Simulation summary

compound, space group, system, functional, remark, result
cubic calcium titanium trioxide, -, conduction electrons, r2SCAN + spin-orbit coupling, -, maximum power factor divided by relaxation time at 300 K 22 ×10¹⁰ W/(m K² s); maximum power factor divided by relaxation time at 600 K 64 ×10¹⁰ W/(m K² s); maximum power factor divided by relaxation time at 900 K 100 ×10¹⁰ W/(m K² s)
Er2MgGe2, P4/mbm, holes, r2SCAN + spin-orbit coupling, "The undoped crystal's own electrons and holes change the coefficient by 10 μV/K or more up to 10²¹ per cm³ at 300 K, up to 10²¹ at 600 K and up to 10²¹ at 900 K, and the second set's often at heavier doping and lower temperature too. Those values hang on the overlap, and on giving electrons and holes the same relaxation time. r2SCAN can close a real gap. In the DFT code and without spin-orbit coupling, HSE06 gives these bands no gap", thermopower S with 1e+18 carriers/cm³ at 900 K 6 uV/K; thermopower S with 1e+19 carriers/cm³ at 900 K 6 uV/K; thermopower S with 1e+20 carriers/cm³ at 900 K 6 uV/K; thermopower S with 1e+21 carriers/cm³ at 900 K 6 uV/K